First-principles data

| Compound | System | Theory | Remark | Core-level F 1s binding-energy shift (relative to F bonded to C in gaseous CF2) [eV] |
|---|---|---|---|---|
| am-Al2O3 with a surface OH concentration of 7.2 per nm² | F atom (in CHF2; bonded to C; one of 2 alike) of reacted CF2 (turned into CH2F2O (with H2O from the slab, with no bond to the surface)), adsorbed at an areal density of 0.90/nm² | HSE06 ΔSCF on r2SCAN+rVV10 geometries | not checked against measurements; one small patch, and a learned potential made the glass; the surface is metastable, as it has a lower form; other products may be lower | -2.00 |